r2SCAN meta-GGA predicts that AgPd2F6 [C2/m, monoclinic] has a shear modulus of 9.7 GPa, a Young's modulus of 24.4 GPa, a Poisson ratio of 0.25, a density of 4.77 g/cm³, a hydrostatic bulk modulus of 15.5 GPa and a universal anisotropy index of 5.7.
r2SCAN meta-GGA predicts that TaMnFeGa [F-43m, cubic] has a shear modulus of 57.7 GPa, a Young's modulus of 154 GPa, a Poisson ratio of 0.34, a density of 10.6 g/cm³, a hydrostatic bulk modulus of 156 GPa and a universal anisotropy index of 4.4.